Calculated properties

| compound | space group | case | observed | method | remark | result |
|---|---|---|---|---|---|---|
| rock-salt TiN | - | - | shear modulus = 176.2 GPa, Young's modulus = 440 GPa, C11 = 625 GPa (cubic), C12 = 165 GPa (cubic) | DFT-r2SCAN | - | density of states N(E) averaged over approximately E$_F$ ± 0.2 eV 0.408 states/eV per atom; ⟨v$_F$⟩ 7.311 10⁵ m/s; isotropic shear modulus μ (Hill approximation) 198.9 GPa; Hill-averaged Young's modulus 487.6 GPa; C$_{11}$ 613.8 GPa; C$_{12}$ 137.7 GPa |
| ZnPbS$_2$ | P4mm | at 1 GPa | - | DFT (LDA) | doubtful | density of states N(E) averaged over approximately E$_F$ ± 0.2 eV 0.165 states/eV per atom |
| TiReS$_4$ | - | nanosheet, +0.75% biaxial strain in its plane | - | DFT-PBEsol | - | density of states N(E) averaged over approximately E$_F$ ± 0.2 eV 0.307 states/eV per atom; strain energy 1.265 meV/atom; average in-plane stress (tensile positive) 1.075 N/m |
| MnPtNi$_6$ | P4/mmm | - | - | DFT-PBEsol | - | density of states N(E) averaged over approximately E$_F$ ± 0.2 eV 1.579 states/eV per atom; near-E$_F$ spin polarization -31.13 %; largest single-site spin moment (m$_{max}$) 3.097 μ_B |